Computed values

1. Y<sub>3</sub>WO<sub>7</sub>(110) surface in C222<sub>1</sub>, No. 20, half a layer of O termination above 2 O and Y, from the bulk band edges: HSE06 electron affinity χ 3.24 eV
2. haidingerite (CaHAsO<sub>4</sub>·H<sub>2</sub>O): r2SCAN+rVV10 H–O nearest-neighbor distance 0.97 Å, As–O nearest-neighbor distance 1.66 Å, Ca–O nearest-neighbor distance 2.34 Å
3. BaWO<sub>4</sub>(010) surface in P2<sub>1</sub>/c, No. 14, half a layer of O termination above half a layer of O, O, O, BaW, half a layer of O and O, from the bulk band edges: HSE06 electron affinity χ 2.40 eV
4. MgO in Fm-3m, No. 225, Sc substitutional on Mg, optimal growth conditions for forming the defect: r2SCAN with HSE06 band edges (remark: further charges may be stable) defect formation energy at the valence band maximum (q = +1) -4.08 eV
5. Ca<sub>2</sub>SnGe<sub>2</sub>(100) surface in P4/mbm, No. 127, Ca termination above Ge: r²SCAN outward displacement of the outermost Ca atoms relative to the slab centre -0.31 Å
6. ivsite (Na<sub>3</sub>(HSO<sub>4</sub>)(SO<sub>4</sub>)), (001) surface, O termination above Na (out of NaO), O (out of NaO) and SO: r²SCAN E<sub>surf</sub> 0.37 J/m²
7. 4H-SiC, Cd substitutional on C, 2b position, (x, y, z) = (1/3, 2/3, 0.44), growth chemical potentials giving the defect its lowest E<sub>form</sub>: r2SCAN with HSE06 band edges (remark: further charges may be stable) formation energy with the Fermi level at midgap 9.11 eV
8. MgTi<sub>4</sub>N<sub>5</sub> in Immm, No. 71: r²SCAN ΔH<sub>f</sub> -1.80 eV per atom
9. CaZnO2 in Pna21, O vacancy, site 4a at 0.1 0.14 0.45: r2SCAN with HSE06 band edges (remark: further charges may be stable) double donor level (2+/+) above E<sub>v</sub> 2.10 eV, double donor level (2+/+) below E<sub>c</sub> 1.74 eV, donor level (+/0) above E<sub>v</sub> 2.29 eV, donor level (+/0) below E<sub>c</sub> 1.55 eV
10. SrCaVF<sub>6</sub>(10-10) surface in P-31c, No. 163, Ca (out of CaVF<sub>2</sub>) termination above 2 F, VF<sub>2</sub> (out of CaVF<sub>2</sub>) and 2 F, from the bulk band edges: HSE06 electron affinity χ -0.17 eV
11. Sr<sub>2</sub>ScGaO<sub>5</sub> in Ima2, No. 46, vacant O site, 8c site (0.01, 0.75, 0.25): DD-RSH-CAM (remark: further charges may be stable) double donor level (2+/+) above E<sub>v</sub> 3.91 eV, double donor level (2+/+) below E<sub>c</sub> 2.08 eV, donor level (+/0) above E<sub>v</sub> 5.05 eV, donor level (+/0) below E<sub>c</sub> 0.94 eV
12. MnP-type FeAs(100) surface, half a layer of Fe termination above As: r²SCAN local magnetic moment of the topmost Fe atoms 2.88 μ_B